According to DFT (PBEsol), Cs$_{2}$Al$_{2}$P$_{2}$S (010) [C2/m, monoclinic] (slab thickness = 5.9 Å) has an electron affinity of 2.39 eV.